Calculated properties

With r2SCAN+rVV10, we obtain for a free-standing (100) film of 6 cation layers cut from polar orthorhombic (Pca21) ZrO2 (polar axis c, 1×2 cell, bare, doped with 1 N for O and 1 F for O per 51 Å² cell, dopants in the middle layers) (remark: not checked against measurements; the doped film is only metastable) a solution energy (taking up HF and NH3 and giving off H2O) of 1.911 eV per N and a magnitude of the change on doping in the vacuum-level step of 0.14 eV.
Calculations on an m-HfO2 (001) slab in vacuum (P21/c, 6 cation layers) (2×1 cell, bare, doped with 1 N for O and 1 F for O per 53 Å² cell, dopants in the second cation layer) with r2SCAN on r2SCAN+rVV10 geometries (remark: not checked against measurements) yield a solution energy (taking up HF and NH3 and giving off H2O) of 1.941 eV per N and a change on doping in the vacuum-level step (face near the dopants minus far face) of -0.43 eV.